Simulation summary

When a Ga atom (bonded to 4 O at 1.81 to 1.91 Å) (the higher in coupling of 2 such) in a-InGaZnO4 (cooling rate 270 K/ps) (quenched, defect-free, sample ID 6) is calculated with LAK on r²SCAN geometries (remark: such values missed their lab check; a learned potential made the glass), the ⁷¹Ga quadrupolar coupling constant C_Q is 18.5 MHz.
We ran LAK on r²SCAN geometries on a Ga atom (bonded to 5 O; to 4 O without the defect; 3.51 Å from the defect) at an O vacancy holding one H (charge +1; as H on metal; the missing O was bonded to 1 Ga and 2 Zn; nearest metals Ga at 1.9 Å, Zn at 2.0 Å, Zn at 2.8 Å, Zn at 3.0 Å and Zn at 3.3 Å) in non-crystalline In–Ga–Zn oxide with [In]:[Ga]:[Zn] = 2:1:1 (remark: such values missed their lab check; a learned potential made the glass; the sign means little, as η is near 1) and found that its ⁷¹Ga quadrupolar coupling constant C_Q is -12.9 MHz.
We ran LAK on r²SCAN geometries on a Ga atom (bonded to 4 O; 2.91 Å from the defect) at interstitial H (charge -1; as H on metal; nearest metals Ga at 1.5 Å, Ga at 2.9 Å, Ga at 2.9 Å, Ga at 3.0 Å and Ga at 3.0 Å) in amorphous Ga2O3 (a-Ga2O3) (remark: such values missed their lab check; a learned potential made the glass; usually not the lowest form at this charge; includes a lasting rearrangement of the glass) and found that its ⁷¹Ga quadrupolar coupling constant C_Q is -17.2 MHz.